Calculated properties

Compound; Case; Functional; Remark; Enthalpy of reaction at 298 K [eV]
conversion of MoCl5(g) + 5/4 SiH4(g) into Mo(s) + 5/4 SiCl4(g) + 5/2 H2(g); -; ωB97M-V with measured sublimation enthalpies; this method missed its lab check; -5.14
reaction 6 Al(CH3)3(g) + 1/2 [ScCl3]2(g) → Al3Sc(s) + 3 AlCl(g) + 18 CH3(g); -; CCSD(T) with measured sublimation enthalpies and rev-vdW-DF2's formation energy of the solid; -; 35.25
reaction NiCp(NO)(g) + AlI3(g) + 9/2 H2(g) → NiAl(s) + CpH(g) + NH3(g) + H2O(g) + 3 HI(g); -; CCSD(T) with measured sublimation enthalpies and rev-vdW-DF2's formation energy of the solid; -; -1.60
net deposition reaction Ti(C6H6)2 (g) + 4 SiH2I2 (g) -> TiSi2 (s) + 2 C6H6 (g) + 2 SiI4 (g) + 4 H2 (g); -; ωB97M-V with measured sublimation enthalpies and rev-vdW-DF2's formation energy of the solid; this method missed its lab check; -2.69
reaction 2 WOCl4(g) + 3 SiH4(g) → W(s) + WO2Cl2(g) + 3 SiCl2(g) + 6 H2(g); -; CCSD(T) with measured sublimation enthalpies; -; 0.65
the reaction Rh(EtCp)(chd)(g) + 14 H2O(g) → Rh(s) + C6H6(g) + 7 CO2(g) + 39/2 H2(g); chd: 1,3-cyclohexadiene; CCSD(T) with measured sublimation enthalpies; -; 6.02
reaction Ir(C2H4)2(acac)(g) → Ir(s) + C2H4(g) + 5/2 C2H2(g) + 2 CO(g) + 3 H2(g); acac: acetylacetonate; CCSD(T) with measured sublimation enthalpies; -; 6.79
reaction 5 Ti(CH3)2Cp2(g) + 6 SiH3Cl(g) → Ti5Si3(s) + 10 CpH(g) + 3 SiH2Cl2(g) + 5 C2H4(g) + 6 H2(g); -; ωB97M-V with measured sublimation enthalpies and rev-vdW-DF2's formation energy of the solid; this method missed its lab check; 4.60
reaction Cu(acac)2(g) → Cu(s) + 15/8 CH3CCH(g) + 2 CH2CO(g) + 3/8 CO2(g) + 5/4 H2O(g); acac: acetylacetonate; ωB97M(2) with measured sublimation enthalpies; the same calculation in ωB97M-V missed its lab check; 5.07
reaction Ni(EtCp)2(g) + 3 Al(N(CH3)2)3(g) → NiAl3(s) + 23/2 C2H2(g) + 9 HCN(g) + 20 H2(g); -; ωB97M-V with measured sublimation enthalpies and rev-vdW-DF2's formation energy of the solid; this method missed its lab check; 43.10
reaction Ni(acac)2(g) + 4/3 Al(CH3)3(g) → Ni(s) + 4/3 Al(acac)(CH3)2(g) + 2/3 CH3C(CH2)OH(g) + 7/6 C2H4(g) + 1/3 CO2(g); acac: acetylacetonate; ωB97M(2) with measured sublimation enthalpies; the same calculation in ωB97M-V missed its lab check; -1.65
reaction 2 CoCp(CO)2(g) + 9 AlH3(N(CH3)3)(g) → Co2Al9(s) + 9 N(CH3)3(g) + 2 CH3CHCH2(g) + 2 C2H4(g) + 4 CO(g) + 17/2 H2(g); -; ωB97M-V with measured sublimation enthalpies and rev-vdW-DF2's formation energy of the solid; this method missed its lab check; -3.72
reaction Sc(acac)3(g) + SiCl4(g) → ScSi(s) + 9/2 C2H2(g) + 6 CO(g) + 4 H2(g) + 4 HCl(g); acac: acetylacetonate; ωB97M-V with measured sublimation enthalpies and rev-vdW-DF2's formation energy of the solid; this method missed its lab check; 24.17
reaction 5 Mo((CH3)3CN)2(N(CH3)2)2(g) + 3/2 Si2H6(g) → Mo5Si3(s) + 10 CH3C(CH2)CH3(g) + 20 HCN(g) + 59/2 H2(g); -; ωB97M-V with measured sublimation enthalpies and rev-vdW-DF2's formation energy of the solid; this method missed its lab check; 25.10
reaction Cu(P(CH3)3)(acac)(g) + 2.806 Al(CH3)3(g) → CuAl2(s) + 0.8056 Al(acac)(CH3)2(g) + P(CH3)3(g) + 0.4861 CH2CCHCCH(g) + 7/18 CO(g) + 119/24 CH4(g); acac: acetylacetonate; ωB97M(2) with measured sublimation enthalpies and rev-vdW-DF2's formation energy of the solid; the same calculation in ωB97M-V missed its lab check; -1.91
reaction MoO2Br2(g) + 9 SiH2I2(g) → MoSi2(s) + 2 SiI3OH(g) + 4 SiHI3(g) + SiBr2(g) + 6 H2(g); -; ωB97M-V with measured sublimation enthalpies and rev-vdW-DF2's formation energy of the solid; this method missed its lab check; -4.62
the reaction Co(tmeda)Cl2(g) + HCHO(g) → Co(s) + CH3N(CH3)CHCHN(CH3)CH3(g) + CO(g) + H2(g) + 2 HCl(g); tmeda: tetramethylethylenediamine; ωB97M-V with measured sublimation enthalpies; this method missed its lab check; 2.39
reaction NbH3Cp2(g) + 2 SiH3N(CH3)2(g) → NbSi2(s) + 2 CpH(g) + 2 CH3NCH2(g) + 9/2 H2(g); -; ωB97M(2) with measured sublimation enthalpies and rev-vdW-DF2's formation energy of the solid; the same calculation in ωB97M-V missed its lab check; 2.06
reaction 5 Ni(dmap)2(g) + 13 Al(C2H5)3(g) → Ni5Al3(s) + 10 Al(C2H5)2(dmap)(g) + 19/2 C2H4(g) + 19/2 C2H6(g); dmap: 1-dimethylamino-2-propoxide; CCSD(T) with measured sublimation enthalpies and rev-vdW-DF2's formation energy of the solid; -; -22.96
reaction Ru(C6H6)(chd)(g) + 6 Al(C2H5)3(g) → RuAl6(s) + 2 C6H6(g) + 9 C2H4(g) + 9 C2H6(g) + H2(g); chd: 1,3-cyclohexadiene; CCSD(T) with measured sublimation enthalpies and rev-vdW-DF2's formation energy of the solid; -; -2.26
reaction Co(iPr-amd)2(g) + Si2H6(g) → CoSi2(s) + 4 CH3CCH(g) + 2 CH3CN(g) + 9 H2(g) + N2(g); iPr-amd: N,N'-diisopropylacetamidinate; ωB97M(2) with measured sublimation enthalpies and rev-vdW-DF2's formation energy of the solid; the same calculation in ωB97M-V missed its lab check; 9.02
the reaction 2 Ru(Me-amd)2(CO)2(g) + Si3H8(g) → Ru2Si3(s) + 4 CH3NCCH2(g) + 4 HCN(g) + 4 CO(g) + 10 H2(g); Me-amd: N,N'-dimethylacetamidinate; CCSD(T) with measured sublimation enthalpies and rev-vdW-DF2's formation energy of the solid; -; 10.04
reaction 3 Rh(acac)3(g) + 4 SiH3CH3(g) → Rh3Si4(s) + 9 CH3CCH(g) + 4 CH2CO(g) + 14 CO(g) + 43/2 H2(g); acac: acetylacetonate; ωB97M-V with measured sublimation enthalpies and rev-vdW-DF2's formation energy of the solid; this method missed its lab check; 30.24
reaction Ru(acac)3(g) + 45/16 Al(CH3)3(g) → Ru(s) + 45/16 Al(acac)(CH3)2(g) + 3/8 CHCCHCO(g) + 9/4 CH4(g); acac: acetylacetonate; ωB97M(2) with measured sublimation enthalpies; the same calculation in ωB97M-V missed its lab check; -6.44
reaction 2 NiCp(NO)(g) + SiCl4(g) + 8 H2(g) → Ni2Si(s) + 2 CpH(g) + 4 HCl(g) + 2 NH3(g) + 2 H2O(g); -; CCSD(T) with measured sublimation enthalpies and rev-vdW-DF2's formation energy of the solid; -; -5.01
the reaction TaH3Cp2(g) + Si2H6(g) → TaSi2(s) + 2 CpH(g) + 7/2 H2(g); -; ωB97M(2) with measured sublimation enthalpies and rev-vdW-DF2's formation energy of the solid; the same calculation in ωB97M-V missed its lab check; -0.24
5 Ti(N(CH3)2)4 + 4 SiHCl3 → Ti5Si4 + 20 CH3NCH2 + 6 H2 + 12 HCl (Ti5Si4 solid, all other species gaseous); -; ωB97M(2) with measured sublimation enthalpies and rev-vdW-DF2's formation energy of the solid; the same calculation in ωB97M-V missed its lab check; 30.50
reaction 3 MoF6(g) + 7 SiH3CH3(g) → Mo3Si(s) + 6 SiF3CH3(g) + 21/2 H2(g) + CH3(g); -; CCSD(T) with measured sublimation enthalpies and rev-vdW-DF2's formation energy of the solid; -; -28.61
reaction Ru(acac)3(g) + 4 Al(CH3CH(CH2)CH3)3(g) → RuAl(s) + 3 Al(CH3CH(CH2)CH3)2(acac)(g) + 6 CH3C(CH2)CH3(g) + 3 H2(g); acac: acetylacetonate; ωB97M-V with measured sublimation enthalpies and rev-vdW-DF2's formation energy of the solid; this method missed its lab check; -4.88